Calculated properties

hafnium copper silicide Hf<sub>3</sub>Cu<sub>4</sub>Si<sub>4</sub> (space group C2/m, #12), As atom occupying a Si lattice site (3-fold site), 1 out of 12; PET-OMAD-S (machine-learned potential); substitution energy 0.4 eV
Sc4Rh2CoZn (space group R-3m), La substituting for Sc (next to 1 Co, 4 Rh, 6 Sc and 3 Zn), 1 in 16; r²SCAN+SOC; substitution energy 1.3 eV